First-principles data

In2GaP2As (space group I4mm) / r²SCAN / density of states within about 0.2 eV of the Fermi level 0.499 states/eV per atom
Cu2CdSiSe4 (space group I-42m) / GGA-PBEsol / volume 22 Å³/atom
AgYSSe (space group P2_1), at a pressure of 6 GPa / r²SCAN / hole mass (harmonic mean over directions) 0.499 m_e
MnSn2Se3S3 (space group Cm), +1% biaxial strain parallel to (001) / PBEsol+DMFT / largest lasting moment of a d shell in the paramagnet 3.430 μB / largest instantaneous moment of a d shell 3.635 μB
LiRb2AsF6 (space group Fm-3m) / AM05 / volume 15 Å³/atom
Pt3Ni5Ge3Si5 (space group Cm), at 3 GPa / LDA / volume 13 Å³/atom
AlTi2ScO6 (space group R3) / GGA-PBEsol / volume 10 Å³/atom
Ni5IrWTa (space group Amm2) / r²SCAN / bulk modulus 271 GPa
Cu2PtFe (space group I-4m2) / MACE-MPA-0 (machine-learned potential) / lowest optical phonon at the zone centre (negative if imaginary) 119.6 cm⁻¹
HgCu2GeSeTe3 (space group Cm) / HSE (remark: doubtful: it includes the strain energy of another functional's geometry) / formation energy -0.3 eV/atom
O3-CrLiO2, -1.6% strain applied along the [0001] axis / HSE03 (remark: not the ground state) / net magnetic moment 0.8 μB/atom
TaGe (space group F-43m) / revTPSS (remark: doubtful: it includes the strain energy of another functional's geometry) / energy relative to the P213 structure 1583 meV/atom
Cs3K2AgSb2 (space group R-3m), -2.4% biaxial strain in the (10-10) plane / AM05 / hole mass (harmonic mean over directions) 1.151 m_e
SnIrZrLi (space group F-43m) / r²SCAN / formation energy -0.9 eV/atom
RbCrVCl6 (space group P-31c) / r²SCAN / calculated band gap 0.6 eV
Ni2VSi3 (space group P-4m2) / rSCAN / density of states within about 0.4 eV of the Fermi level 0.597 states/eV per atom